DFT results

Q: What does HSE06 give for the (001) surface of LaRhGe (C2/m) (5.2 Å film)?
A: The DOS near EF (about ±0.2 eV) is 0.599 states/eV per atom.

Task: estimate the HISS result for the (110) surface of RuIr3 (P4/mmm) (5.7 Å film) (remark: doubtful).
Answer: DOS near EF (about ±0.2 eV) 0.796 states/eV per atom

Q: What does LDA give for the (100) face of monoclinic Ag₃Al (C2/m) (thickness t = 6.0 Å)?
A: The DOS near EF (about ±0.2 eV) is 0.344 states/eV per atom.

Task: estimate the GGA-PBEsol result for a thin film exposing the (110) face of CaLaCuGa (≈10-Å-thick layer).
Answer: DOS near EF (about ±0.2 eV) 0.636 states/eV per atom

Task: estimate the GGA-PBEsol result for the (110) face of tetragonal Fe₂Al (I4₁/amd) (thickness t = 3.8 Å).
Answer: DOS near EF (about ±0.2 eV) 0.817 states/eV per atom and max. atomic spin moment ms 2.555 μB

Q: What does LDA give for CaYCu2Ga4 (Amm2)?
A: The DOS near EF (about ±0.2 eV) is 0.331 states/eV per atom.

Task: estimate the LDA result for the (010) face of orthorhombic Cu₇Zn₂Ga₂ (Imm2) (thickness t = 5.4 Å) (remark: doubtful).
Answer: DOS near EF (about ±0.2 eV) 0.414 states/eV per atom

Q: What does HSE06 give for the (110) face of tetragonal Ti₄NbRu₅ (P4/mmm) (thickness t = 8.7 Å)?
A: The DOS near EF (about ±0.2 eV) is 0.505 states/eV per atom.

Task: estimate the HSE06 result for the (110) face of tetragonal Co₂ZnSi (P4/mmm) (thickness t = 11.4 Å).
Answer: DOS near EF (about ±0.2 eV) 0.306 states/eV per atom

Task: estimate the optB86b-vdW result for the (100) face of tetragonal Ti₂PdSi₂ (P4/mbm) (thickness t = 9.3 Å).
Answer: DOS near EF (about ±0.2 eV) 0.868 states/eV per atom

Q: What does HSE06 give for the (112̄0) face of hexagonal BaSrAu₄ (P6/mmm) (thickness t = 7.1 Å)?
A: The DOS near EF (about ±0.2 eV) is 0.258 states/eV per atom.

Q: What does r²SCAN give for a thin film exposing the (001) face of Rb (thickness of about 11 Å, with substitution of the outermost Rb by Cs) (remark: doubtful)?
A: The DOS near EF (about ±0.2 eV) is 1.151 states/eV per atom.